Computed values

| compound | space group | system | theory | result |
|---|---|---|---|---|
| ordered Ga$_{0.25}$Al$_{0.75}$N | #6 | gallium-site copper (CuGa) | r2SCAN, against HSE06's band edges | defect's donor level, below the conduction-band bottom 3.96 eV; defect's acceptor level, above the valence-band top 2.03 eV; defect's deepest level, from the nearer band edge 2.03 eV |
| Mg$_{3}$HfRh$_{4}$ | #123 | (111) surface plane | r2SCAN | work function 3.91 eV |
| Fe2MoAl | Fm-3m | - | r2SCAN | computed band gap 0.00 eV |
| BaV2O6 | C222 | (001) surface | r2SCAN | surface energy 0.56 J/m² |
| SrLaNiRuO$_{6}$ | #8 | (010) surface plane | r2SCAN | ionization potential 5.19 eV |
| ScAlN2 | Pmc21 | - | DD-RSH-CAM | computed excess of the least direct gap over the band gap by DD-RSH-CAM 0.04 eV |
| Ni$_{9}$GaB$_{8}$ | #63 | - | revTPSS | volume 8.4 Å³ per atom |
| In$_{2}$GeSe | #122 | - | r2SCAN+rVV10, for its lowest face | surface energy 0.59 J/m²; ionisation energy of the face 4.98 eV |
| Ag$_{3}$InF$_{6}$ | #14 | - | r2SCAN | computed band gap 1.26 eV |
| Bi$_{2}$Ge$_{2}$O$_{7}$ | #12 | - | a fit to the RPA's screening (on r2SCAN's bands) | inverse range of the screening 1.31 Å⁻¹ |
| MgBe2P2 | P-3m1 | - | HSE06 | net moment 0.00 μB per atom |
| Bi2MgTe4 | R-3m | - | r2SCAN+rVV10 | density 6.94 g/cm³; energy above competing phases 9 meV/atom; cohesive energy 2.89 eV/atom |
| Ti$_{6}$C$_{5}$ | #12 | - | r2SCAN | density 4.72 g/cm³; cohesive energy 7.00 eV/atom; states at Fermi level 0.268 per eV per atom |
| Sr$_{7}$Mg$_{16}$PdP$_{16}$ | #8 | - | r2SCANh | volume 23.0 Å³ per atom |
| Cu$_{2}$GaSe$_{3}$ | #9 | - | HSE06 | net moment 0.00 μB per atom |
| Zr3Si | P42/n | compare: mixture | LDA against the same mixture relaxed again | energy in LDA above the mixture of its competing phases 22 meV per atom |
| Sc$_{5}$BS$_{4}$ | #87 | - | r2SCAN | bulk modulus 102 GPa |
| YAgAl$_{2}$ | #63 | - | r2SCAN | shear modulus 55 GPa; Young's modulus 137 GPa |
| LiPb$_{3}$ | #139 | (112) surface plane | r2SCAN | work function 3.76 eV |
| BaNiTeO$_{6}$ | #149 | - | r2SCAN+U | net moment 0.00 μB per atom |
| ZrNbAl$_{6}$ | #123 | interstitial boron atom ($\mathrm{B_{i}}$) | r2SCAN | binding energy of one added B atom -0.76 eV; volume that one added B atom takes up 0.4 Å³; change of the cell's net moment with one B atom added 0.00 μB |
| Hf$_{3}$SnC | #63 | - | PBEsol | net moment 0.00 μB per atom |
| SrMg$_{14}$FeSi$_{8}$O$_{32}$ | #2 | - | r2SCAN+U | volume 10.7 Å³ per atom |
| NaGaTe2 | I-42d | - | r2SCAN | energy of formation -0.72 eV per atom |